Computed values

r²SCAN+rVV10 run on monoclinic O5SnTi2 in P2_1/c, monoclinic finished: volume = 13.7 A^3/atom
r2SCAN run on triclinic CMgPd in P1, triclinic finished: volume = 13.5 A^3/atom
r²SCAN+rVV10 run on monoclinic CrIPo in C2/m, monoclinic finished: volume = 30.9 A^3/atom
r²SCAN+U run on triclinic Ag3NbNiO5 in P-1, triclinic finished: volume = 13.7 A^3/atom